{"formula": "N2 on the clean wurtzite ZnO(10-10) surface", "case": "coverage 0.75 per nm², intact", "xc": "HSE06-D3//r2SCAN+rVV10", "adsorption energy (negative if bound) [eV]": -0.27}
{"formula": "aqueous Si-O scission with H3PO4 as the etching species (Si(OSiH3)(OH)2-OSiH3 cluster for SiO2)", "case": "2 further explicit waters, etchant at 1 mol/L, associative path", "xc": "B3LYP-D4/C-PCM", "remark": "this method missed its lab check", "Gibbs energy rise at 25 °C (between the two points that set ωB97M-V's barrier) [kJ/mol]": 67.3}
{"formula": "HZO", "sg": "Cmmm", "case": "Co at an interstitial site (Co_i), with the pure elements as reservoirs", "xc": "HSE06 hybrid DFT", "remark": "a lower state may be missing; a hybrid suits this metal reservoir poorly; not checked against measurements", "formation energy with Fermi level in mid gap [eV]": 0.36, "most stable charge with Fermi level in mid gap [e]": 2, "formation energy with Fermi level at valence band top (charge +4) [eV]": -6.76, "formation energy with Fermi level at valence band top (charge +3) [eV]": -6.48, "formation energy with Fermi level at valence band top (charge +2) [eV]": -5.00, "formation energy with Fermi level at valence band top (charge +1) [eV]": -1.77}
{"formula": "uncovered (111) face of rhodium", "case": "band of the rock of CH3 bonded to C (mixed with the twist of CH2 bonded to C and two Rh; scissor of CH2 bonded to C and two Rh; the highest in wavenumber of 3 such; one mode per cell) at the reacting site before the step Et* + H* → C2H6 (earlier: C2H6 dissociates at a bond to H), 1.0 nm² cell", "xc": "GGA-PBEsol", "remark": "such values missed their lab check in r2SCAN+rVV10", "harmonic wavenumber [cm-1]": 1054}
{"formula": "zinc-blende ZnS", "case": "Zn vacancy paired with Na on the Zn site (V_Zn–Na_Zn), charge -1, atom: Zn with 4 S at 2.30 to 2.41 Å and 1 Na at 2.97 Å, 3.0 Å from the defect", "xc": "r2SCAN meta-GGA", "Bader charge of Zn (ground state) [e]": 0.90, "change in the Bader charge of Zn (from the perfect crystal) [e]": -0.04}
{"formula": "a-Ga-Zn-O (cation ratio Ga:Zn = 2:1)", "case": "Ga atom (with a share of the trapped electrons; neighbours O at 1.87, 1.97 and 1.98 Å; nearest metal Zn at 2.60 Å; 1.54 Å from the defect) at an O vacancy with one H 2.0 Å away (charge -1; as H on metal; the missing O was bonded to 2 Ga and 2 Zn; the metals nearest to the vacant site are Ga at 1.5 Å, Zn at 1.6 Å, Ga at 2.0 Å, Zn at 2.7 Å and Zn at 2.8 Å)", "xc": "LAK on r2SCAN geometries", "remark": "such values missed their lab check; a learned potential made the glass; metals trap two of the electrons", "quadrupole coupling C_Q of ⁷¹Ga [MHz]": -27.1, "field-gradient asymmetry η": 0.43}
{"formula": "bare CoSi2(111), ending in a Si-Co-Si trilayer", "case": "ordered monolayer of the amine C6H7N (R-NH2 → RNH2*, R = phenyl), 3.28 molecules per nm², 2 per cell", "xc": "BEEF-vdW on rev-vdW-DF2 geometries", "remark": "not checked against measurements", "work function of the uncoated surface [eV]": 5.37}
{"formula": "HfF4(100) slab", "case": "ligand transfer F* + SiBr4 → Br* + SiFBr3, which hands Br to a top Hf atom (originally bonded to 6 F), 1.52 nm² cell", "xc": "ωB97M-V//r2SCAN+rVV10", "remark": "not checked against measurements; the product has a lower form", "reaction energy (from the most strongly bound state found to the separated products) [eV]": 1.00}
{"formula": "orthorhombic silicon carbodiimide nitride", "sg": "Aea2", "case": "Li on the C site (Li_C)", "xc": "DD-RSH-CAM", "remark": "this charge state isn't settled", "distance from the Li atom to its nearest neighbour, N (charge -1) [Å]": 1.79, "displacement of the Li atom from the lattice site (charge -1) [Å]": 1.22, "distance from the Li atom to its nearest neighbour, N (charge -2) [Å]": 1.80, "displacement of the Li atom from the lattice site (charge -2) [Å]": 0.99, "distance from the Li atom to its nearest neighbour, N (charge -3) [Å]": 1.88, "displacement of the Li atom from the lattice site (charge -3) [Å]": 0.87}
{"formula": "lone B ad-atom on Ni(100)", "xc": "transition-state theory on r2SCAN+rVV10", "remark": "this method missed its lab check on barriers; the prefactor is assumed, and may be tenfold off", "rate per path of hopping in the easiest direction (25 °C) [s⁻¹]": 1.8e-05, "rate per path of hopping in the easiest direction (100 °C) [s⁻¹]": 0.077, "rate per path of hopping in the easiest direction (250 °C) [s⁻¹]": 1100, "rate per path of hopping in the easiest direction (400 °C) [s⁻¹]": 240000}
{"formula": "uncovered (111) face of copper", "case": "As atom (bonded to 3 C, and to Cu of the surface) of intact adsorbed AsMe3, coverage 1.14 per nm²", "xc": "r2SCAN on r2SCAN+rVV10 geometries", "Bader charge of As (ground state) [e]": 0.90, "Bader charge of As (with the core hole, counting its charge) [e]": 0.58, "adsorbate's gain of Bader electrons with the core hole (which overstates the charge transfer)": 0.62}
{"formula": "aqueous cleavage of the Si-H bond of Si-H on the dimer of a nine-atom cage cut from Si(100) and capped with H (a cluster model of silicon) by OH⁻ with N(CH3)4⁺", "case": "3 further explicit waters, etchant at 1 mol/L, its parts already together, associative path", "xc": "ωB97M-V/C-PCM//B3LYP-D4", "remark": "this method missed its lab check", "Gibbs energy barrier at 25 °C (largest rise from the reactants or any minimum reached first) [kJ/mol]": 57.9, "log10 of the Eyring rate per bond in s⁻¹ (25 °C, 1 mol/L of preassociated etchant)": 2.6}
{"formula": "AlN with dual cation substitution by Ca (16.7%) and Ge (16.7%) in the layered-hexagonal (h-BN-type) phase, layers held planar", "case": "stress-free, one quasi-random Al32Ca8Ge8N48 cell", "xc": "DFT-LDA", "remark": "not checked against measurements", "lattice constant a [Å]": 3.385, "lattice constant c [Å]": 4.288}
{"formula": "aluminum nitride", "case": "Zr on the Al site paired with Be on the Al site (Zr_Al–Be_Al), in its lowest form at each charge", "xc": "HSE06 hybrid DFT", "remark": "not checked against measurements", "change in formation energy at a hydrostatic volume change of -1.5% (charge -1, Fermi level at the valence band top) [meV]": 103, "change in formation energy at a hydrostatic volume change of +1.5% (charge -1, Fermi level at the valence band top) [meV]": -104, "change in formation energy at -2% biaxial strain in the (001) plane (charge -1, Fermi level at the valence band top) [meV]": 549, "change in formation energy at +2% biaxial strain in the (001) plane (charge -1, Fermi level at the valence band top) [meV]": -605, "change in formation energy at -1% strain under uniaxial stress along [100] in the most favourable orientation (charge -1, Fermi level at the valence band top) [meV]": 76, "change in formation energy at +1% strain under uniaxial stress along [100] in the most favourable orientation (charge -1, Fermi level at the valence band top) [meV]": -124}
{"formula": "amorphous phase of In-Ga-Zn-O with 5:1:6 cation stoichiometry", "case": "O atom (bonded to 2 In, 1 Ga and 1 Zn; 2.31 Å from the defect) at interstitial H (charge -1; as a hydroxyl; nearest metals Zn at 2.4 Å, Zn at 2.4 Å, In at 2.6 Å, In at 2.7 Å and Ga at 3.1 Å)", "xc": "r2SCAN meta-GGA", "remark": "such values missed their lab check; a learned potential made the glass; it may ionize in a larger cell; metals trap two of the electrons, and in HSE06 such forms are almost never as stable as charge +1", "quadrupole coupling C_Q of ¹⁷O [MHz]": -2.43, "field-gradient asymmetry η": 0.79}
{"formula": "cubic MgZn7Se8", "sg": "F-43m", "case": "Pd on the Mg site (Pd_Mg), an ordered alloy", "xc": "r2SCAN meta-GGA", "remark": "this charge state isn't settled", "Bader charge of the Pd atom (defect charge +1) [e]": 0.35}
{"formula": "Sb interstitial in a-Hf41Si11N48", "case": "relaxed from the largest voids, mean over sites", "xc": "r2SCAN meta-GGA", "remark": "a learned potential made the glass", "Bader charge of Sb (at rest) [e]": -1.03, "Bader volume of Sb (at rest) [Å³]": 30.3, "magnetic moment of Sb (at rest) [μB]": 0, "distance from Sb to its nearest atom (at rest) [Å]": 2.67}
{"formula": "a-In-Ga-O (cation ratio In:Ga = 1:2)", "case": "O atom (bonded to 1 In and 2 Ga; 3.14 Å from the defect) at an O vacancy holding one H (charge -1; as H on metal; the missing O was bonded to 1 In and 3 Ga; nearest metals Ga at 1.4 Å, Ga at 2.0 Å, Ga at 2.3 Å, In at 3.1 Å and Ga at 3.3 Å)", "xc": "LAK on r2SCAN geometries", "remark": "such values missed their lab check; a learned potential made the glass; metals trap two of the electrons, and in HSE06 such forms are almost never as stable as charge +1", "quadrupole coupling C_Q of ¹⁷O [MHz]": -3.56}
{"formula": "amorphous In-Ga oxide (In:Ga = 1:1)", "case": "In atom (with a share of the trapped electrons; neighbours O at 2.17, 2.18, 2.19 and 2.30 Å; nearest metal In at 2.87 Å; 2.07 Å from the defect) at an O vacancy holding one H (charge -1; as H on metal; the missing O was bonded to 4 In; nearest metals In at 2.0 Å, In at 2.1 Å, In at 2.3 Å, In at 2.4 Å and In at 3.8 Å)", "xc": "r2SCAN meta-GGA", "remark": "such values missed their lab check, which had only other elements; a learned potential made the glass; it may ionize in a larger cell; metals trap two of the electrons, and in HSE06 such forms are almost never as stable as charge +1", "quadrupole coupling C_Q of ¹¹⁵In [MHz]": 345, "field-gradient asymmetry η": 0.57}
{"formula": "gallium nitride", "case": "S on the N site paired with Li on the Ga site (S_N–Li_Ga), charge 0, spin 1/2, about Cs symmetry, nucleus: Ga with 4 N at 1.94 to 1.95 Å, 3.52 Å from the atom with the most spin", "xc": "HSE06 hybrid DFT", "quadrupole coupling eQVzz/h of ⁶⁹Ga [MHz]": 1.98, "field-gradient asymmetry η": 0.83, "net spin on the atom (in its Voronoi cell) [electrons]": -0.002, "net s spin on the atom (in its PAW sphere) [electrons]": -0.001, "net p spin on the atom (in its PAW sphere) [electrons]": -0.001}
{"formula": "SiH4 adsorbed on silicon-terminated NbSi2(10-12) after deposition of 13.7 at./nm² of silicon", "case": "1.53 nm² cell", "xc": "optB88-vdW//rev-vdW-DF2", "remark": "the same calculation in rev-vdW-DF2 missed its lab check on clean surfaces; the layer has a lower arrangement that the search missed", "adsorption energy (negative if bound) [eV]": -0.35}
{"formula": "amorphous phase of In-Ga-Zn-O with 1:3:6 cation stoichiometry", "case": "O atom (bonded to 1 Ga and 3 Zn; 3.50 Å from the defect) at interstitial H (charge +1; as a hydroxyl; nearest metals Zn at 2.5 Å, Zn at 2.5 Å, Zn at 2.6 Å, Ga at 3.1 Å and In at 3.6 Å)", "xc": "r2SCAN meta-GGA", "remark": "not checked against measurements; a learned potential made the glass; includes a lasting rearrangement of the glass; without the cell's charged background, about 0.2 eV higher per unit of positive charge; with the core hole its sign may differ", "initial-state O 1s binding-energy shift (relative to its element's mean in the defect-free film) [eV]": -0.28, "initial-state O 1s binding-energy shift (relative to the same atom without the defect) [eV]": 0.23}
{"formula": "uncovered (110) face of molybdenum", "case": "loss peak (mostly the symmetric stretch of H bonded to Mo and Si) in the infrared difference spectrum (after less before, reacting groups only, field normal to the surface, 20 cm-1 line width) of the step SiH3* → SiH2* + H* (earlier: SiH4 dissociates at its bond to H), 1.1 nm² cell", "xc": "r2SCAN+rVV10", "remark": "not checked against measurements; the product may have lower forms", "infrared intensity lost (per cell, as that of one line of the same height) [km/mol]": 20}
{"formula": "uncovered (0001) face of cobalt", "case": "O atom (bonded to N, and to Co of the surface) of intact adsorbed N2O, coverage 1.19 per nm²", "xc": "PBEsol ΔSCF on r2SCAN+rVV10 geometries", "remark": "at best metastable, as a reacted form is lower", "core-level O 1s binding energy (from the Fermi level, calibrated to one measured line) [eV]": 530.35}